Calculated properties

With SCAN, we obtain for cubic CsPbBr3 [Pm-3m] an electron effective mass of 0.23 m_e.

Calculations on tetragonal Tl₂SnFCl₅ [I4mm] with r²SCAN yield an electron effective mass of 0.55 m_e.

Calculations on monoclinic Sr₂BaCd₃Pb₂Te₈ [C2/m] with r²SCAN yield an electron effective mass of 0.17 m_e.

Calculations on monoclinic CdAtCl [C2] with r²SCAN yield an electron effective mass of 0.33 m_e.

With r²SCAN, we obtain for cubic Rb₂InBiI₆ [Fm3̄m] an electron effective mass of 0.09 m_e.

With HSEsol, we obtain for monoclinic Ba₂SrMg₃O₆ [C2] an electron effective mass of 0.42 m_e.

With r2SCAN+rVV10, we obtain for a 2D form of monoclinic CoI₃ [C2/m] (1 layer thick) (remark: doubtful) an electron effective mass of 7.11 m_e.

With mBEEF, we obtain for Mg2AgGaSe4 [I-42m] an electron effective mass of 0.19 m_e.

With rev-vdW-DF2, we obtain for monoclinic Mo₅S₇SeTe₂ [Cm] an electron effective mass of 0.70 m_e.

With r2SCAN+SOC, we obtain for tetragonal K₄Mg₄As₂BiSb [I4mm] an electron effective mass of 0.17 m_e.

Calculations on tetragonal KAg₂VO₄ [I4̄2m] with LAK yield an electron effective mass of 0.97 m_e.

Calculations on a 2D form of rhombohedral Mg₂SeI₂ [R3̄m] (1 layer thick) with optB88-vdW yield an electron effective mass of 0.32 m_e.

Calculations on rhombohedral Ba₄SSe₃ [R3̄m] with DFT-LDA yield an electron effective mass of 0.39 m_e.

Calculations on cubic LiNbOsSn [F4̄3m] with r²SCAN yield an electron effective mass of 0.38 m_e.

Calculations on triclinic Al₃Ga₃N₅P [P1] with TASK yield an electron effective mass of 0.25 m_e.

With rev-vdW-DF2, we obtain for orthorhombic TlInCdGeSe₄ [I222] (remark: doubtful: the gap is so narrow that the bands may be inverted) an electron effective mass of 0.56 m_e.

Calculations on SrSn2O3 [Cmcm] with vdW-DF2 yield an electron effective mass of 0.33 m_e.

Calculations on BSe [P-3m1] with rVV10 yield an electron effective mass of 0.33 m_e.

With r2SCAN+rVV10, we obtain for trigonal HfMo₂O₈ [P3̄m1] an electron effective mass of 0.91 m_e.

Calculations on trigonal RbCdInCl₆ [P312] with r2SCAN+SOC yield an electron effective mass of 0.67 m_e.

Calculations on hexagonal PbZnSe₂ [P6₃mc] with vdW-DF2 yield an electron effective mass of 0.26 m_e.

Calculations on a sheet of LiScI4 [C2/m] (1 layer) with r2SCAN+D3(BJ) (remark: doubtful) yield an electron effective mass of 0.85 m_e.

Calculations on LiHf2N3 [C2/m] with DFT-LDA (remark: doubtful) yield an electron effective mass of 0.60 m_e.

With rVV10, we obtain for Mg2ZnSn5O8 [Pmm2] (remark: doubtful) an electron effective mass of 0.57 m_e.

Calculations on Rb2PdO2 [Immm] with r2SCAN+D3(BJ)-ATM yield an electron effective mass of 2.01 m_e.

With MS0, we obtain for cubic K₂SBr₆ [Fm3̄m] an electron effective mass of 0.36 m_e.

With r²SCAN, we obtain for BeCuAgCl4 [I-4] an electron effective mass of 0.40 m_e.

With r2SCAN+D3(BJ), we obtain for monoclinic Bi₂Sb₂SeTe₅ [P2/m] an electron effective mass of 0.11 m_e.

Calculations on SnSi3O8 [P-4m2] with PBEsol+D3(BJ) yield an electron effective mass of 1.04 m_e.

With HSE, we obtain for orthorhombic BaSn₂O₃ [Cmcm] an electron effective mass of 0.25 m_e.

With GGA-PBEsol, we obtain for rhombohedral BaCaBiBr [R3̄m] an electron effective mass of 0.64 m_e.

Calculations on orthorhombic InAlSe₂ [Pnma] with rev-vdW-DF2 yield an electron effective mass of 0.29 m_e.